FeIr4Al3 (P4/mmm) by DFT-PBEsol => mean atomic volume 13.3 Å^3/atom